[r2SCAN+rVV10 with HSE06 band edges] tetragonal Nb3Si2(110) deposited on orthorhombic Al4CO4(110) (remark: this method failed a lab check: a barrier's change between two metals on one substrate): electron injection barrier = 2.10 eV, hole injection barrier = 3.11 eV
[r2SCAN+rVV10 with HSE06 band edges] cubic RuAl(111) deposited on cubic ZrO2(111) (remark: this method failed a lab check: a barrier's change between two metals on one substrate): electron injection barrier = 1.60 eV, hole injection barrier = 3.40 eV
[HSE06] hydrogen on an interstitial interface site of a TiSi(010) film on Si(110), 1.59 x 10^14 cm^-2 (remark: an idealized interface; the same calculation in r2SCAN failed its lab check): Schottky barrier height for electrons = 0.50 eV, p-type Schottky barrier height = 0.65 eV
[r2SCAN with hybrid band edges] amorphous Al0.6Ti0.4O1.7/GaSb gate stack (remark: a learned potential made the glass; this method failed its lab check): electron barrier height = 1.525 eV, hole barrier height = 3.812 eV
[r2SCAN+rVV10 with HSE06 band edges] rhombohedral Bi(0001) deposited on GaSe(0001) [P6_3/mmc] (remark: this method failed a lab check: a barrier's change between two metals on one substrate): electron injection barrier = 0.20 eV, hole injection barrier = 1.60 eV
[r2SCAN with hybrid band edges] amorphous SrO/GaN gate stack (remark: a learned potential made the glass; this method failed a lab check: barrier for electrons): electron barrier height = 0.857 eV
[r2SCAN+rVV10 with HSE06 band edges] Pb(111) bonded to SrF2(111): electron injection barrier = 3.48 eV
[r2SCAN with HSE06 band edges] TaAl3–InP(100) interface (remark: this method failed its lab check): electron injection barrier = 0.28 eV, hole injection barrier = 1.05 eV
[r2SCAN+rVV10 with HSE06 band edges] monolayer TiS3 on CoSi2(111) (remark: this method failed a lab check: a barrier's change between two contacts, against spectra): electron injection barrier = 0.281 eV, hole injection barrier = 0.835 eV
[r2SCAN+rVV10 with HSE06 band edges] Rh(111) bonded to LaInO3(001): electron injection barrier = 1.92 eV
[r2SCAN with HSE06 band edges] CaMg2 on AlGaN2(10-10) (remark: this method failed its lab check): electron injection barrier = 1.80 eV, hole injection barrier = 2.38 eV
[r2SCAN with HSE06 band edges] HfW2 on GaN(0001) (remark: this method failed its lab check): electron injection barrier = 0.51 eV, hole injection barrier = 2.64 eV